Simulation summary

We ran MACE-MPA-0 (machine-learned potential) on NiCo2Fe3 (space group P-3m1, #164) and found that its mean atomic volume is 11.7 Å^3/atom. We ran r²SCAN on SnCuAg2 (space group P21/m, #11) and found that its mean atomic volume is 17.3 Å^3/atom. When Hf2TiMoSi2 (space group P21/m) is calculated with WC (remark: doubtful: it includes the strain energy of another functional's geometry), the heat of formation is -0.76 eV per atom. We ran GGA-PBE on AlScN2 (space group P3m1, #156) and found that its electron band mass is 1.10 m₀. When MnBi2Te4 (space group R-3m) (+3% biaxial strain in the (0001) plane, other dimensions held) is calculated with rev-vdW-DF2, the average nearest-neighbor distance is 3.035 Å, the min. Bi–1NN distance is 3.087 Å and the maximum first-shell bond length around bismuth is 3.338 Å. When B2SbAs (space group P-4m2, #115) is calculated with GGA-PBE (remark: doubtful), the electron band mass is 0.32 m₀. When TaCuO3 (space group R-3c, #167) is calculated with MACE-MPA-0 (machine-learned potential), the mean atomic volume is 11.4 Å^3/atom. When rock-salt ScSb (space group Fm-3m) is calculated with GGA-PBE, the ΘD (elastic) is 284.6 K.